First-principles data

DFT-HSE06 gives Mg at an interstitial site in cubic diamond (C) (in the lowest-energy configuration along its migration path) (remark: the same calculation in r2SCAN missed its lab check) a relaxation volume (charge +2, Fermi level at the valence band top) of 14.0 Å³ and a relaxation volume (charge +2, Fermi level at the conduction band bottom) of 15.7 Å³.

DFT-r2SCAN gives Al-site Au in B2 RuAl (remark: not checked against measurements) a relaxation volume of 5.0 Å³, a slope of the formation energy with tensile biaxial strain in the (001) plane of -75 meV/% and a slope of the formation energy with tensile strain under uniaxial stress along [100] of -26 meV/%.